DFT results

compound	space group	case	theory	one-dimensional root-mean-square displacement of mercury at 298 K from r2SCAN [angstrom]
CuHg2AlTe4	I-4	element: Hg	r²SCAN+rVV10, harmonic	0.170